compound  symmetry  case  method  result
MgSnP2  I-42d  -  HSE06  computed band-gap energy 2.1 eV
Pb4Hg2Se4TeS  Cm  on the lattice of Cd4Hg2Se4TeS  HSE06  computed minimum vertical band gap 1.003 eV